Simulation summary

Q: What does MACE-MPA-0 (machine-learned potential) give for Cu$_5$Al$_7$ [Amm2]?
A: The volume is 14 Å³/atom.

Task: estimate the PBEsol result for alpha-cristobalite germanium dioxide (-1.6% uniaxial strain along [110]).
Answer: mean transverse strain 0.335 %

Q: What does HSE06+BSE give for Mg$_2$Ta$_2$O$_7$ [C2/m] (-1.5% uniaxial strain along [100], other dimensions held)?
A: The binding energy of the lowest direct exciton is 1.119 eV, the energy of the lowest bright exciton is 4.394 eV, the onset of strong absorption (10 per μm) is 4.530 eV, the reflectance at 589 nm is 10.84 % and the refractive index at 589 nm is 1.982.

Task: estimate the HSE06 result for SrAg2S2 [I41/amd].
Answer: theoretical band gap 3.1 eV